DFT results

trigonal Rb3TlTe2O8 (space group P-3m1); r²SCAN; electron mass (in the ab plane): 0.56 m_e; electron mass (along c): 0.97 m_e
monoclinic Ni5O6 (space group C2/m); r2SCAN+U; electron mass (at 32° from the normal to the ab plane): 0.67 m_e; electron mass (along b): 2.1 m_e; electron mass (at 32° from a): 5.4 m_e
orthorhombic RbNpTaO6 (space group Imma); r²SCAN; electron mass (along b): 2.1 m_e; electron mass (along c): 5.0 m_e; electron mass (along a): 8.7 m_e
rhombohedral LiAg2LaCl6 (space group R3); r2SCAN+rVV10; electron mass (in the ab plane): 0.55 m_e; electron mass (along c): 0.62 m_e
monoclinic ZnFeAs2O7 (space group P2_1/c); r2SCAN+U; electron mass (at 8° from the normal to the ab plane): 0.35 m_e; electron mass (at 8° from a): 0.36 m_e; electron mass (along b): 0.39 m_e
trigonal LiCaRhF6 (space group P-31c); r²SCAN; electron mass (in the ab plane): 16 m_e; electron mass (along c): 22 m_e
monoclinic U2S3I2 (space group C2/m); r2SCAN+rVV10; electron mass (along b): 2.3 m_e; electron mass (at 3° from a): 5.4 m_e; electron mass (at 3° from the normal to the ab plane): 14 m_e
BaCaZnO3 (space group Cmcm); r²SCAN; electron mass (along a): 0.38 m_e; electron mass (along c): 0.42 m_e; electron mass (along b): 0.52 m_e
monoclinic C3H9AlCl3P (space group P2_1/m); r2SCAN+rVV10; electron mass (along c): 0.84 m_e; electron mass (along b): 2.0 m_e; electron mass (normal to the bc plane): 4.8 m_e
monoclinic Mg5CrS6 (space group C2/m); r²SCAN; electron mass (along b): 4.4 m_e; electron mass (at 18° from the normal to the bc plane): 5.0 m_e; electron mass (at 18° from c): 9.7 m_e
TbY4N5 (space group I4/mmm); r²SCAN; electron mass (in the ab plane): 0.21 m_e; electron mass (along c): 0.23 m_e
KAg2UCl8 (space group P-1); r2SCAN+U; electron mass (at 11° from [011]): 5.6 m_e; electron mass (at 3° from a): 12 m_e
triclinic C17H14S (space group P-1); r2SCAN+rVV10; electron mass (at 11° from [1−1−1]): 1.5 m_e; electron mass (at 21° from [110]): 4.7 m_e; electron mass (at 17° from [1−11]): 7.1 m_e
C18H26CuN4O4 (space group P-1); r2SCAN+rVV10; electron mass (along b): 18 m_e
monoclinic MgGeF6·6H2O (space group P2_1/c); r2SCAN+rVV10; electron mass (at 9° from [101]): 0.62 m_e; electron mass (along b): 0.65 m_e; electron mass (at 22° from a): 0.67 m_e
monoclinic Cs2Ce2PaSe6 (space group C2/m); r2SCAN+rVV10; electron mass (along a): 20 m_e; electron mass (along b): 22 m_e